At the r2SCAN level, a Zn atom (bonded to 5 O; to 4 O without the defect; 3.71 Å from the defect) at interstitial H (charge -1; as a hydroxyl; nearest metals Ga at 2.5 Å, In at 2.7 Å, Zn at 3.0 Å, In at 3.4 Å and In at 3.5 Å) in a-InGaZnO₄ cooled at a rate of 270 × 10¹² K/s (remark: not checked against measurements; a learned potential made the glass; it may ionize in a larger cell; metals trap two of the electrons, and in HSE06 such forms are almost never as stable as charge +1; without the cell's charged background, about 0.2 eV higher per unit of positive charge; with the core hole its sign may differ) shows a Zn 1s XPS binding energy shift (initial-state approximation) referenced to the mean of all Zn sites in the defect-free film of -0.37 eV and an initial-state Zn 1s core-level binding energy shift relative to the same atom in the defect-free structure of -0.17 eV.